First-principles data

In2SiF6 (space group Fmmm)
functional: r2SCAN+rVV10
gap slope with pressure: -522 meV/GPa
calculated gap slope with log volume: 9.51 eV
calculated least direct gap slope with log volume: 7.46 eV
hydrostatic bulk modulus: 18.2 GPa

BaSc2O4 (barium scandium oxide) (space group C2/c)
functional: r²SCAN
gap slope with pressure: -0.4 meV/GPa
calculated gap slope with log volume: 0.05 eV
hydrostatic bulk modulus: 128 GPa

Ba6Y2Fe4O15 (barium yttrium iron oxide) (space group P2/c)
functional: r2SCAN+U
gap slope with pressure: -11.3 meV/GPa
calculated gap slope with log volume: 1.05 eV
calculated least direct gap slope with log volume: 1.05 eV
log moment slope with log volume: 0.07
hydrostatic bulk modulus: 92.9 GPa

AgAsO3 (space group C2/m)
functional: r²SCAN
gap slope with pressure: 7.3 meV/GPa
calculated gap slope with log volume: -0.86 eV
calculated least direct gap slope with log volume: -0.86 eV
hydrostatic bulk modulus: 117 GPa

Ba2CrZrO6 (barium chromium zirconium oxide) (space group I4/mmm)
functional: r2SCAN+U
gap slope with pressure: -0.6 meV/GPa
calculated gap slope with log volume: 0.10 eV
calculated least direct gap slope with log volume: 0.10 eV
log moment slope with log volume: 0.60
hydrostatic bulk modulus: 170 GPa

CoSbSe (space group P213)
functional: r²SCAN
gap slope with pressure: 2.5 meV/GPa
calculated gap slope with log volume: -0.28 eV
calculated least direct gap slope with log volume: -0.10 eV
hydrostatic bulk modulus: 110 GPa

silver hexafluorogermanate (space group P21/c)
functional: r²SCAN
gap slope with pressure: -31.2 meV/GPa
calculated gap slope with log volume: 1.18 eV
calculated least direct gap slope with log volume: 1.06 eV
hydrostatic bulk modulus: 37.7 GPa

KScS2O8 (space group P-3m1)
functional: r²SCAN
gap slope with pressure: -1.3 meV/GPa
calculated gap slope with log volume: 0.03 eV
calculated least direct gap slope with log volume: -0.26 eV
hydrostatic bulk modulus: 23.4 GPa